crystal & symmetry & system & functional & remark & result \\
\hline
ordered Al$_{0.5}$Ga$_{0.5}$N & P4/mmm, #123 & uniaxially strained by +1% along [110], zero transverse strain & DFT (PBEsol) & without LO-TO splitting & highest zone-center phonon frequency 638 cm-1 \\
Ta2NbN3 & P-62m & +3% uniaxial strain along [0001] & DFT (PBEsol) & - & volume 11.4 Å³/atom \\
RuSi & P213 & on the lattice of CoSi & DFT (PBE) & - & shear modulus (Hill average) 193.2 GPa; Young's modulus (Hill average) 515.9 GPa; elastic constant C11 764.3 GPa; elastic constant C12 401.1 GPa; elastic constant C44 201.3 GPa \\
LuScMn2O6 & P-3m1 & - & r2SCAN meta-GGA & doubtful: it includes the strain energy of another functional's geometry & formation energy -3.05 eV/atom \\